{"formula": "amorphous SiO2 with 4.1 OH per nm²", "case": "those unreacted O-H bonds that were held in place (2 per cell) around the step O-H* + SiH3(NiPr2) → O-SiH3* + HNiPr2, 1.5 nm² cell", "xc": "finite-field PBEsol", "remark": "not checked against measurements; one small patch, and a learned potential made the glass; the product may have lower forms; each bond is taken as a local mode", "sum of the infrared intensities of their stretching vibrations after the step, for light polarized along the surface normal [km/mol]": 14}
{"formula": "Ge dangling bond backed by two O and one Ge near the GeO2/Ge(001) interface (model 2)", "case": "1.1 Å into the amorphous GeO2 from interface 1, total charge 0, reaction: Ge-H + H2O → Ge-OH + H2", "xc": "HSE06", "remark": "one path at one site in one model; an end point may not be fully relaxed; more than one step, with one saddle converged; not checked against measurements", "energy of the transition state with respect to a lone neutral passivated site and a free H2O molecule [eV]": 1.46}
{"formula": "4H-CSi", "case": "vanadium incorporated on the Si sublattice next to a vacant Si site, on the hexagonal site of Si and the quasi-cubic site of Si, net spin 1 μB at charge -2 and 0 μB at charge -3", "xc": "HSE06", "remark": "the spin is unsure; may be a broken-symmetry spin state; such values missed their lab check", "energy released on relaxing charge state -2 from the equilibrium geometry of charge state -3 to its own [eV]": 0.36, "dimensionless Huang–Rhys coupling constant S for the defect relaxing in charge state -2 from its charge -3 geometry": 6.1, "effective mode energy in charge state -2, one-dimensional -2/-3 configuration coordinate [meV]": 51, "energy released on relaxing charge state -3 from the equilibrium geometry of charge state -2 to its own [eV]": 0.37, "dimensionless Huang–Rhys coupling constant S for the defect relaxing in charge state -3 from its charge -2 geometry": 6.5, "effective mode energy in charge state -3, one-dimensional -2/-3 configuration coordinate [meV]": 49}
{"formula": "additional F atom in a-Ti42C17N41", "case": "in one cell, at the highest saddle of the easiest endless path, with nearby atoms Ti 1.97, Ti 2.23, N 2.37 Å away", "xc": "r2SCAN", "remark": "a learned potential made the glass", "q_Bader(F) [e]": -0.77, "approximate partial atomic volume of fluorine [Å^3]": 16.2, "maximum host-atom displacement d_max (found for nitrogen) [Å]": 1.12}
{"formula": "monoclinic O2Zr", "sg": "P2_1/c, #14", "case": "Y incorporated on the Zr sublattice next to interstitial H (Y_Zr–H_i), charge 0, atom: Zr with 7 O at 2.09 to 2.20 Å and 1 H at 2.36 Å, 2.4 Å from the defect", "xc": "PBEsol ΔSCF on r²SCAN geometries", "remark": "such values missed their lab check, which had only other elements", "Zr 3d binding energy shift with respect to the pristine bulk [eV]": 0.14}
{"formula": "RhCl(PF3)2* + BH2* → Rh(PF3)2* + BH2Cl* on Rh(211)", "xc": "harmonic transition-state theory on rev-vdW-DF2", "remark": "this method missed its lab check on barriers; the barrier may be far too high, as the path may not begin at the reactant's lowest pose; the path may not begin at the reactant's pose; no saddle, as the path falls straight to the products", "log10(k_rev/s⁻¹) at 300 °C, per site at unit coverages": 6.8}
{"formula": "Au", "sg": "Fm-3m, #225", "case": "substitutional Li impurity (LiAu)", "xc": "r2SCAN", "Li Bader charge [e]": 0.88, "atomic magnetic moment of lithium [Bohr magnetons]": 0, "d_min(Li-Au) [Å]": 2.87}
{"formula": "electron-induced loss of a singly charged chlorine cation from gas-phase PCl2(NiPr2) leaving neutral PCl(NiPr2) and 2 free electrons", "xc": "PBE0-D3(BJ)//ωB97X-D3(BJ)", "remark": "not checked against measurements", "thermochemical threshold at 0 K [eV]": 16.46}
{"formula": "uncovered (111) face of copper", "case": "Cl atom (bonded to Al; Cl-Al 2.08 Å) of intact adsorbed Al2Cl6, coverage 1.14 per nm²", "xc": "r²SCAN ΔSCF on r²SCAN+rVV10 geometries", "remark": "its lab check passed, but had no case like this; partly dissociated, with a bond stretched by over 18%; at best metastable, as a reacted form is lower; the hole is probably overscreened in this small cell; a charge-transfer final state, so the main line may lie higher", "binding energy of the Cl 2p3/2 photoemission line (zero at the Fermi level, calibrated using one measured line) [eV]": 199.37}
{"formula": "MgO", "case": "N incorporated on the O sublattice next to N incorporated on the O sublattice (NO–NO), charge -1, spin 1/2, about D2h symmetry, nucleus: O with 6 Mg at 2.10 to 2.13 Å, 3.01 Å from the atom with the most spin, mean of 2 alike", "xc": "HSE06", "oxygen-17 hyperfine interaction tensor eigenvalue closest to zero [MHz]": -3.25, "¹⁷O HFC principal value A_ii (second largest in magnitude) [MHz]": -3.27, "¹⁷O HFC principal value A_ii (greatest in magnitude) [MHz]": -13.4, "core contribution to the ¹⁷O Fermi contact term [MHz]": 2.65}
{"formula": "Si2N2O", "case": "recoiling Si atom, sinoite structure, axes c < b < a, bonded to 3 N and 1 O, 200-atom cell at 0 K, kicked along [-0.32 1 -0.84], 36° from pointing at a bonded neighbour, on a line that passes 1.0 Å from the O atom 3.6 Å ahead, one trajectory after a recoil of 61.6 eV", "xc": "r2SCAN", "remark": "not checked against measurements", "maximum potential energy along the trajectory relative to the perfect crystal [eV]": 45.64}
{"formula": "the aqueous cleavage of the Si-Si bond of SiH3-SiH3 (a cluster model of silicon) by water", "case": "2 further explicit waters, in pure water, direct path with no adduct", "xc": "LC-ωPBE-D3(BJ)/SMD//B3LYP-D4", "remark": "this method missed its lab check; the change with temperature is unreliable", "log10 of the Eyring rate constant per bond (s⁻¹) in pure water at 80 °C": -12.1, "log10 of the Eyring rate constant per bond (s⁻¹) in pure water at 160 °C": -8.9}
{"formula": "zinc blende SZn", "case": "Au incorporated on the Zn sublattice (AuZn), net spin 1 μB at charge 0 and 0 μB at charge -1", "xc": "r2SCAN", "generalized coordinate change ΔQ, charge states 0/-1 [amu^½ Å]": 5.29, "maximum atomic displacement between charge states 0 and -1 [Å]": 0.32}
{"formula": "aqueous H2O2 etch step on an oxidized Hf nitride surface (cluster HfF3-NH2, Hf-N bond broken, O-O bond kept)", "case": "3 further explicit waters, etchant at 1 mol/L, a path on which the metal first binds the new group", "xc": "PBE0-D3(BJ)/SMD//B3LYP-D4", "remark": "this method missed its lab check; includes the metal's uptake of water; the metal may hold too few waters", "ΔG of the product complex vs. separated reactants (25 °C) [kJ mol⁻¹]": -151.1}
{"formula": "additional calcium atom in an amorphous SiOCN matrix containing 11% hydrogen", "case": "charge 0, mean over cells' lowest sites", "xc": "DD-PBE0 on r²SCAN geometries", "remark": "not checked against measurements; the glass is a bond-switching model", "dissolution energy with respect to a free Ca atom [eV]": -3.16}
{"formula": "heterostructure of monolayer BN on polar monolayer CuBiP2Se6", "case": "√7×√7 on 1×1 cells, rotated by 19°, the polar layer strained to fit, the polar layer's dipole towards BN, which lies on its side with the Cu", "xc": "rev-vdW-DF2", "remark": "not checked against measurements; sensitive to the choice of valence shells", "E_b [meV Å⁻²]": 16.09, "perpendicular distance between facing atomic planes of neighbouring layers [Å]": 3.420}